With r2SCAN, we obtain for the point defect Mn_Ti in Ru1 Ti1 [No. 221] (Δμ_i ≤ 0 and vacancy E_f ≥ 0 as the only bounds on the rich limits, no limits from other compounds) (remark: not checked against measurements; may not be converged with the cell's size) a solution energy of Mn under Ru-rich conditions, relative to bulk Mn of -0.48 eV and a solution energy of Mn under Ti-rich conditions, relative to bulk Mn of 1.22 eV. With optB88-vdW on rev-vdW-DF2 geometries, we obtain for an ordered monolayer of the carboxylic acid C11H5F17O2 (R-COOH → RCOO* + ½ H2, R = 1H,1H,2H,2H-perfluorodecyl) on bare CoSi2(111), ending in a Si-Co-Si trilayer (Γ = 3.28 molecules nm⁻², 2/cell) (remark: not checked against measurements; noisy by about 0.05 eV) a substrate workfunction (WF) before SAM deposition of 5.32 eV. Calculations on substitutional Ir at the Ni site 3.8 Å below the Si-terminated NiSi2(111) surface with rev-vdW-DF2 (remark: this method missed its lab check on pure metals) yield an E_f(Ir_Ni) vs. solid Ir and FM bulk Ni of -0.56 eV. With DD-r²SCAN, we obtain for the point defect Co_Hf in hafnium orthosilicate (HfSiO4) [No. 141] (total magnetic moment 5 μB for q = 0 and 4 μB for q = -1) (remark: such values missed their lab check) a Franck–Condon energy E_FC in final charge state 0, from the ground-state geometry of initial charge state -1 of 1.10 eV, a mean number of phonons emitted (Huang–Rhys factor) on relaxing in charge state 0 from the charge -1 geometry of 29, an effective phonon energy at charge 0, 0/-1 configuration coordinate of 31 meV, a Franck–Condon energy E_FC in final charge state -1, from the ground-state geometry of initial charge state 0 of 1.45 eV, a mean number of phonons emitted (Huang–Rhys factor) on relaxing in charge state -1 from the charge 0 geometry of 36 and an effective phonon energy at charge -1, 0/-1 configuration coordinate of 35 meV. With HSE06-D3(BJ)//r²SCAN+rVV10, we obtain for the reaction Ga(SCH3)* + Cl* + CH3SH(g) → Ga(SCH3)2* + HCl(g) at a top Ga atom (originally bonded to 3 N and 2 Cl) on Cl-covered GaN(0001) having three Cl atoms for each four uppermost Ga (simulation cell with a 1.05 nm² cross-section parallel to the surface) (remark: not checked against measurements; a state may be metastable; the polar slab has an unscreened field) a ΔE_rxn for the ligand-uptake step of 0.02 eV. Calculations on Ir(EtCp)(cod) adsorbed on Ir(211) precovered with 1.1 (EtCp) per nm² (1.82 nm² cell, cod: 1,5-cyclooctadiene) with r²SCAN+rVV10//rev-vdW-DF2 (remark: the same calculation in rev-vdW-DF2 missed its lab check on clean surfaces; the layer rearranges into a higher form than its reference, and a lower one may exist; an adsorbate's ring lies on the surface, and has nearly left its metal; the search may have missed a lower arrangement of the layer) yield a ΔE_ads (negative for stable adsorption) of -4.45 eV and a coverage-induced change in adsorption energy from the clean surface (positive if weaker) of 0.70 eV. Calculations on an O atom (bonded to 1 In and 3 Zn at 1.98 to 2.16 Å) in amorphous phase of In-Ga-Zn-O with 1:1:4 cation stoichiometry (quenched structure 6, no defects) with LAK on r²SCAN geometries (remark: such values missed their lab check; a learned potential made the glass) yield an oxygen-17 quadrupolar coupling C_Q of -1.86 MHz. Calculations on the etch step (*N)(*O)2Si(NH2) + H2O(g) → (*N)(*O)Si(NH2)(OH) + *OH (H2O breaking the Si-O back bond) on amorphous Si2N2O with NH2, OH and NH surface densities of 1.7, 3.4 and 3.4 nm⁻², respectively (site: Si, initial bonds: O 1.63 Å, O 1.64 Å, N 1.71 Å, N 1.72 Å, bond broken: 1.63 Å, cell area: 1.18 nm²) with RPBE//r²SCAN+rVV10 (remark: not checked against measurements; its edge-sharing tetrahedra may be unusually reactive; one patch of a glass that a learned potential made; one site of one small amorphous model; the surface is metastable, as it has a lower form) yield an energy change on forming the product from the separated reactants of 0.79 eV. With r²SCAN+rVV10, we obtain for the reaction O-Mg(C5H5)* + H2 → O-MgH* + CpH (co-reactant's ligand exchange; following O-H* + MgCp2 → O-Mg(C5H5)* + CpH; the grafted Mg is bonded to one O and one OH of the surface) on (101) face of α-cristobalite (SiO2) bearing 4.9 single silanols (≡Si–OH) per square nanometre (calculated in a cell of 1.63 square nanometers) a position of the slab's highest filled level on the vacuum scale following the reaction and release of any volatile product of -6.91 eV, an E_LUMO − E_vac of the slab after reaction, with any gaseous byproduct removed of -1.66 eV and an outward dipole of the supercell after the reaction and removal of any gaseous by-product, minus that of the pre-reaction surface of -0.05 e Å. Calculations on a Ga atom (bonded to 5 O at 1.85 to 2.04 Å) in amorphous phase of In-Ga-Zn-O with 3:2:1 cation stoichiometry (quenched structure 3, no defects) with r²SCAN with semicore states (remark: such values missed their lab check; a learned potential made the glass) yield a ⁷¹Ga quadrupole coupling constant (C_Q) of 10.7 MHz. With r²SCAN+rVV10, we obtain for the band of the symmetric C-H stretch of CH2 bonded to C and N (mixed with the C-H stretch of CH3 bonded to N; one mode per cell) at the reacting site after the step N-Hf(NH2)(NEtMe)2* + NH3 → N-Hf(NH2)2(NEtMe)* + HNEtMe (earlier: Hf(NEtMe)4 binds at N-H and loses NEtMe as HNEtMe, then NH3 replaces the grafted group's NEtMe with NH2, releasing HNEtMe) on (0001) face of beta-Si3N4 carrying 6.0 NH2 sites and 6.0 NH sites per nm² (cell covering 1.5 square nanometres) (remark: not checked against measurements; the product may have lower forms) a surface-normal component of the infrared intensity per cell of 27 km/mol. With PBEsol on HSE06 geometries, we obtain for the point defect Pd_Al in aluminum nitride (AlN) (q = 0, S = 3/2, approximately C_3v symmetry) a sum of Al atomic spin populations of 0.17 electrons, a sum of N atomic spin populations of 1.54 electrons and a sum of Pd atomic spin populations of 1.29 electrons. With r²SCAN+rVV10, we obtain for Mg at the coherent interface of Cu(111) with two sheets of h-BN (one solute atom per 0.66 nm², matched at 1:1 surface cells, rotated by 0°, BN strained by 0.7% and 0.7%) (remark: the same calculation in r2SCAN missed its lab check; an idealized interface, with no sites tried inside the BN) a free-surface minus interface segregation energy per solute atom (Rice-Wang, negative = embrittling), with the solute on the Cu fracture surface of -0.16 eV and a change in work of separation per unit area (solute on the Cu fracture surface) of -0.04 J/m^2. Calculations on an In dangling bond (backed by two P and one O) (charge +1; 0.9 Å into the InP from the interface; nearest its centre are In at 0.0 Å, O at 2.1 Å and P at 2.5 Å) in a stack of Al2O3/In-terminated InP(001) with PBEsol on HSE06 geometries (remark: atoms' shifts narrowly missed their lab check; one small model of the interface; includes a wider rearrangement of the stack) yield a defect-induced initial-state O 1s binding-energy shift for one atom 4.2 Å from the defect center (higher-valued of 2 site types at that distance) of 0.25 eV, a defect-induced initial-state In 3d core-level shift for one atom 4.3 Å from the defect center of 0.25 eV and an initial-state ΔBE(P 2p) due to the defect (avg. of 2 atoms, 4.4 Å from defect center) of 0.21 eV. Calculations on hydrogen at the Σ3 (111)[1-10] symmetric tilt grain boundary in fcc aluminum (Γ = 1/0.83 atoms/nm²) with r2SCAN (remark: this method missed its lab check) yield an E_seg,min (from a bulk Al interstitial site, negative if bound) of -0.03 eV. With RPBE on rescaled r²SCAN geometries, we obtain for an unsupported 1.06-nm-thick nanosheet with (100) faces, made of titanium mononitride (TiN) [No. 225] (5 atomic layers thick, top surface covered by an ordered nitrogen overlayer at 5.6 atoms nm⁻²) an electronic density of states D(E_F) per atom of the conducting material of 0.409 states/(eV atom).